Cs4AuCuAs2 [#12] was studied in GW (G0W0 from r2SCAN), where its calculated band gap equals 1.66 eV.
Within PBEsol, Ti2TaAl3 [#10] is found to have a phonon-limited resistivity at 300 K of 21.9 μΩ cm.